Compound, Space group, Functional, Result
MnVReO7, "R3, #146", r²SCAN, volume per atom 18.5 Å³/atom
ZnBe4O5, "Pna2_1, #33", HSE06, total magnetic moment per atom 0.00 Bohr magnetons per atom
ZrIr, "Pnma, #62", GGA-PBE, ΔH_f -0.87 eV atom⁻¹
Mn3Ni3Ga2, "P-6m2, #187", r²SCAN, density ρ 7.92 g/cm^3; decomposition energy ΔE_d (compound minus competing phases) 124 meV/atom; atomization energy per atom 3.89 eV atom⁻¹; total density of states (TDOS) at E_F 0.46 per eV per atom
Tl2PbTe2, R-3m, HSE06, calculated electronic band gap 0.41 eV
ordered Sr0.5Ca0.5Cu2S2, "P-3m1, #164", r²SCAN+rVV10, ΔH_f -1.10 eV atom⁻¹
Hg6Ge3Se11, "P1, #1", r²SCAN, total magnetic moment per atom 0.00 Bohr magnetons per atom
Li2Ni3Cu3, "R32, #155", r²SCAN, total magnetic moment per atom 0.00 Bohr magnetons per atom
Cs2PtC2, "P-3m1, #164", r²SCAN, bulk elastic modulus 37 GPa
Mn2FeBe3, P-3m1, r²SCAN, largest site-resolved magnetic moment 2.74 μB; saturation magnetisation μ_0M_s 1.47 T; magnitude of the spin polarization at the Fermi level 49 %; energy advantage of parallel spin alignment over the best alternative arrangement 36 meV per magnetic atom
KCu2MoF6, "P312, #149", r²SCAN+U, density ρ 4.07 g/cm^3; decomposition energy ΔE_d (compound minus competing phases) 331 meV/atom
BaPb2MgF8, "P4/mmm, #123", HSE06, volume per atom 15.2 Å³/atom